{"formula": "Pd2Au8Ag", "sg": "C2/m", "case": "(001) surface, 12.3 Å film", "xc": "EAM (force field)", "specific surface energy [J m⁻²]": 1.40}
{"formula": "LaCaS2", "sg": "P4/mmm", "xc": "r2SCAN+SOC", "average volume per atom [Å3/atom]": 24.5}
{"formula": "Hf4C3Sb", "sg": "P63/mmc", "case": "neutral carbon vacancy (site 1 of 2), relative to the pure elements, supercell of 48 atoms", "xc": "HSE06", "remark": "doubtful: it includes the strain energy of another functional's geometry", "formation energy E_f [eV]": 1.84}
{"formula": "Heusler MnCo2Si", "sg": "Fm-3m", "case": "Ge substituting for Co, 1 in 16", "xc": "MACE-MPA-0 (machine-learned potential)", "substitution energy E_sub [eV]": 2.14}
{"formula": "RuH", "sg": "Fm-3m", "xc": "HISS", "computed bandgap energy [eV]": 0.00}
{"formula": "Mg2BeCd3Te6", "sg": "P3m1", "case": "Sb substituting for Te (site 3 of 6), 4.17% Sb", "xc": "BEEF-vdW", "remark": "doubtful: the moment doesn't fit the electron count, so bands are partly filled on this k-mesh", "net spin magnetisation per cell [μB]": 0.778, "max. atomic spin moment ms [μB]": 0.185}
{"formula": "PbPd2Sc2", "sg": "P4/mbm", "case": "neutral lead vacancy, 30 atoms/cell", "xc": "MS-PBEl", "average DOS within approximately ±0.4 eV of the Fermi level [states/eV per atom]": 0.574}
{"formula": "Mg2CdZnS4", "sg": "P3m1", "case": "neutral Zn vacancy (site 2 of 2), 48-atom cell", "xc": "optPBE-vdW", "remark": "doubtful: the moment doesn't fit the electron count, so bands are partly filled on this k-mesh", "net spin magnetisation per cell [μB]": 1.753, "max. atomic spin moment ms [μB]": 0.245}